The reaction SnH4(g) → SnH3* + H* (dissociative adsorption) at the two atoms of one dimer (bare Ge and bare Ge) on bare silicon (001) wafer surface, 2×1 reconstructed (2.36 nm² cell) was studied in transition-state theory on RPBE//r²SCAN+rVV10 (remark: r2SCAN+rVV10 missed its lab check on barriers), where its log rate (base 10, s⁻¹ per free site) with the gas at 1 Torr as the initial state, at 400 °C equals 0.8, its log rate (base 10, s⁻¹ per free site) with the gas at 1 Torr as the initial state, at 600 °C equals 1.2, its log rate (base 10, s⁻¹ per free site) with the gas at 1 Torr as the initial state, at 800 °C equals 1.5 and its log rate (base 10, s⁻¹ per free site) with the gas at 1 Torr as the initial state, at 1000 °C equals 1.7.

substitutional Cl at the O site in low-density amorphous InGaZnO4 (ρ = 5.24 g/cm³) (at an O site originally bonded to Ga at 1.86 Å, Ga at 1.90 Å, Zn at 2.03 Å, Zn at 2.27 Å) was studied in HISS (remark: a learned potential made the glass; not checked against measurements; one site in one model), where its energy of reaction of ½Cl2 with the oxygen vacancy of charge 0 to give a filled site of charge +1 (Fermi level at the bottom of the conduction band, negative if energetically favourable) equals -2.06 eV and its energy of reaction of ½Cl2 with the oxygen vacancy of charge +2 to give a filled site of charge +1 (Fermi level at the bottom of the conduction band, negative if energetically favourable) equals -2.11 eV.

Within r²SCAN + Kubo-Greenwood on PBEsol geometries, site-exchange disorder in tetragonal Al3Ta in #139 (D022 structure, long-range order parameter 0.00, where 1 is ordered and 0 random, atoms at rest, averaged over directions) (remark: not checked against measurements; a cell changed shape, which a film might not allow) is found to have a residual resistivity ρ_0 of 128 μΩ cm.

an isolated slab with 6 metal-atom layers built from bulk non-polar Pbcn HfO2 in the (100) orientation (indexed on a 4.9 × 5.7 × 5.2 Å cell, with 1 H2O taken up on each face per 30 Å² cell) was studied in r²SCAN+rVV10 (remark: not checked against measurements), where its cation-plane spacing d(1–2), numbered from the outermost plane, mean of top and bottom equals 2.455 Å, its cation-plane spacing d(2–3), numbered from the outermost plane, mean of top and bottom equals 2.449 Å and its cation-plane spacing d(3–4), numbered from the outermost plane, mean of top and bottom equals 2.446 Å.